Computed values

In7P2As3Sb2 in R3m, +1% uniaxial strain along [0001] | PBEsol | calculated band gap 0.00 eV
InN3SiZn in Cc, no. 9, using the ZnInGeN3 cell parameters | r²SCAN | calculated band gap 1.61 eV
N2Sc3Sn in P6_3/mmc, no. 194, P = 6 GPa | HSE06 | calculated band gap 0.00 eV
Al5InP6 in C222, no. 21, ε_biax = -2.25% in the (001) plane | r²SCAN | calculated band gap 1.75 eV
gallium orthovanadate in Pnc2, no. 30 | HSE06 | calculated band gap 3.56 eV
magnesium dicarbide in P4_2/mnm, no. 136, ε_biax = +1.5% in the (100) plane | HLE17 | calculated band gap 3.60 eV
AgCdGaSeTe2 in Cc, no. 9, ε_biax = -3% in the (100) plane | PBEsol0 | calculated band gap 1.55 eV
Au4HfSc in C2/m, no. 12, under +4.5% shear between [001] and [010] | PBEsol | calculated band gap 0.00 eV